DFT results

Calculations on Ni substituting for Mn in Heusler MnFe2Al in Fm-3m (1 in 8) with DFT-PBEsol (remark: not the ground state) yield a substitution energy of 0.7 eV.
Calculations on a Ru atom occupying a Fe lattice site in FeNbB4 in P6/mmm, No. 191 (substituted fraction x = 1/4) with DFT-r2SCAN (remark: doubtful: a missing or small moment may come from starting with too little spin, or none) yield a substitution energy of 0.2 eV.
Calculations on an Ir atom occupying a Rh lattice site in Rh3W in P6_3/mmc, No. 194 (substituted fraction x = 1/18) with r2SCAN-L (remark: doubtful: it includes the strain energy of another functional's geometry) yield a substitution energy of -0.2 eV.
With SevenNet-l3i5 (machine-learned potential), we obtain for a Ge atom occupying a Ga lattice site in GaCa3O in Pm-3m, No. 221 (substituted fraction x = 1/8) a substitution energy of -0.8 eV.
With DFT-r2SCAN, we obtain for a S atom occupying an O lattice site (2-fold site) in Rh2PtCdO6 in Cmmm, No. 65 (substituted fraction x = 1/24) a substitution energy of 1.8 eV.
With DFT-r2SCAN, we obtain for a Sb atom occupying a Te lattice site (next to 4 Hg) in Hg4CdTe5 in I-4, No. 82 (substituted fraction x = 1/15) a substitution energy of 1.0 eV.
With DFT-PBEsol, we obtain for Sn substituting for Ga in Ga6Ge5 in R-3c (1 in 36) (remark: doubtful) a substitution energy of 0.6 eV.
Calculations on a Cs atom occupying a Ba lattice site (next to 8 Ba, 4 Ca and 2 Sr) in CaSrBa2 in P4mm, No. 99 (substituted fraction x = 1/16) with DFT-HSE06 yield a substitution energy of 0.7 eV.